When the aqueous oxidation of the Si-Si bond of SiF3-SiH2CH3 (a cluster model of carbon-doped silicon) by HO2⁻ (3 further explicit waters, etchant at 1 mol/L, multistep oxidation) is calculated with ωB97M-V/SMD//B3LYP-D4 (remark: this method missed its lab check; another path, with a much lower barrier, may be taken instead), the gas-phase electronic component of the free-energy barrier at 25 °C is 34.1 kJ/mol, the implicit solvation term in ΔG‡ (25 °C) is 17.3 kJ/mol, the zero-point correction to the Gibbs free energy barrier at 25 °C is -9.0 kJ/mol, the thermal enthalpy correction to ΔG‡ (excluding ZPE) at 25 °C is 2.9 kJ/mol and the −TΔS contribution to ΔG‡ at 25 °C is -8.2 kJ/mol.
When Si-Si scission by HF2⁻(aq) (Si model cluster: Si(SiH3)(OH)2-SiH3) (explicit solvation by 6 further H2O, 1 mol dm⁻³ etchant, by an associative mechanism) is calculated with ωB97M-V/SMD//B3LYP-D4 (remark: this method missed its lab check), the gas-phase electronic component of the free-energy barrier at 25 °C is -21.4 kJ/mol, the implicit solvation term in ΔG‡ (25 °C) is 19.1 kJ/mol, the zero-point correction to the Gibbs free energy barrier at 25 °C is 4.0 kJ/mol, the thermal enthalpy correction to ΔG‡ (excluding ZPE) at 25 °C is -1.2 kJ/mol and the −TΔS contribution to ΔG‡ at 25 °C is 56.6 kJ/mol.
We ran ωB97M-V/SMD//B3LYP-D4 on the aqueous cleavage of the Si-F bond of Si(SiH3)3-F (a cluster model of silicon after a halogen's etch) by HO2⁻ (keeping its O-O bond) (explicit solvation by 3 further H2O, 1 mol dm⁻³ etchant, by an associative mechanism) (remark: this method missed its lab check; another of the molecules may react from a side branch more easily) and found that its gas-phase electronic component of the free-energy barrier at 25 °C is 24.9 kJ/mol, its implicit solvation term in ΔG‡ (25 °C) is 6.7 kJ/mol, its zero-point correction to the Gibbs free energy barrier at 25 °C is 0.1 kJ/mol, its thermal enthalpy correction to ΔG‡ (excluding ZPE) at 25 °C is -2.3 kJ/mol and its −TΔS contribution to ΔG‡ at 25 °C is 6.0 kJ/mol.
We ran ωB97M-V/SMD//B3LYP-D4 on the aqueous cleavage of the B-O bond of B(OH)F-OSi(OH)3 (a cluster model of borosilicate glass) by water (helped by H3PO4) (3 further explicit waters, etchant at 1 mol/L, associative path) (remark: this method missed its lab check; rough, as its top isn't a saddle) and found that its gas-phase electronic component of the free-energy barrier at 25 °C is 54.8 kJ/mol, its implicit solvation term in ΔG‡ (25 °C) is -6.8 kJ/mol, its zero-point correction to the Gibbs free energy barrier at 25 °C is -2.1 kJ/mol, its thermal enthalpy correction to ΔG‡ (excluding ZPE) at 25 °C is -1.5 kJ/mol and its −TΔS contribution to ΔG‡ at 25 °C is 2.5 kJ/mol.
When the rupture of the Si–N linkage upon HF2⁻ attack on Si(OH)3–NHSiH3 (a molecular model of silicon nitride) in aqueous media (explicit solvation by 2 further H2O, 1 mol dm⁻³ etchant, by an associative mechanism) is calculated with ωB97M-V/SMD//B3LYP-D4 (remark: this method missed its lab check; ωB97M-V's Si-N barriers are far below those from measured etch rates), the gas-phase electronic component of the free-energy barrier at 25 °C is -21.7 kJ/mol, the implicit solvation term in ΔG‡ (25 °C) is 16.7 kJ/mol, the zero-point correction to the Gibbs free energy barrier at 25 °C is 6.7 kJ/mol, the thermal enthalpy correction to ΔG‡ (excluding ZPE) at 25 °C is -3.9 kJ/mol and the −TΔS contribution to ΔG‡ at 25 °C is 56.8 kJ/mol.
When the aqueous cleavage of the Si-Sb bond of SiH2(OH)-SbH2 (a cluster model of antimony-doped silicon) by HF with H3O⁺ (with 3 extra water molecules treated explicitly, 1 mol L⁻¹ preassembled etchant, via an associative pathway) is calculated with ωB97M-V/SMD//B3LYP-D4 (remark: this method missed its lab check), the gas-phase electronic component of the free-energy barrier at 25 °C is 91.3 kJ/mol, the implicit solvation term in ΔG‡ (25 °C) is -84.5 kJ/mol, the zero-point correction to the Gibbs free energy barrier at 25 °C is 15.5 kJ/mol, the thermal enthalpy correction to ΔG‡ (excluding ZPE) at 25 °C is 1.6 kJ/mol and the −TΔS contribution to ΔG‡ at 25 °C is 47.3 kJ/mol.
When OH⁻ attack on a SiF3-OSi(OH)3 cluster representing SiO2 with Si–O bond rupture in aqueous medium (explicit solvation by 4 further H2O, 1 mol dm⁻³ etchant, by an associative mechanism) is calculated with ωB97M-V/SMD//B3LYP-D4 (remark: this method missed its lab check), the gas-phase electronic component of the free-energy barrier at 25 °C is 119.8 kJ/mol, the implicit solvation term in ΔG‡ (25 °C) is -52.7 kJ/mol, the zero-point correction to the Gibbs free energy barrier at 25 °C is -9.7 kJ/mol, the thermal enthalpy correction to ΔG‡ (excluding ZPE) at 25 °C is -6.1 kJ/mol and the −TΔS contribution to ΔG‡ at 25 °C is 14.5 kJ/mol.
We ran ωB97M-V/SMD//B3LYP-D4 on the B-O bond-breaking reaction in wet etching of borosilicate glass (modeled as a B(OH)2-OSi(OH)3 cluster) by aqueous H3PO4 (microsolvated with 1 extra H2O, 1 mol·L⁻¹ etchant, associative (via adduct)) (remark: this method missed its lab check) and found that its gas-phase electronic component of the free-energy barrier at 25 °C is -52.7 kJ/mol, its implicit solvation term in ΔG‡ (25 °C) is 38.5 kJ/mol, its zero-point correction to the Gibbs free energy barrier at 25 °C is 3.7 kJ/mol, its thermal enthalpy correction to ΔG‡ (excluding ZPE) at 25 °C is -5.6 kJ/mol and its −TΔS contribution to ΔG‡ at 25 °C is 65.9 kJ/mol.